First-principles data

SnHgAg2Se2S2 (Fmm2) by r2SCAN+rVV10 -> Bader volume averaged over Ag sites 22.8 Å3, Bader volume averaged over Hg sites 26.1 Å3, Bader volume averaged over Sn sites 20.3 Å3, Bader volume averaged over Se sites 30.9 Å3, Bader volume averaged over S sites 26.8 Å3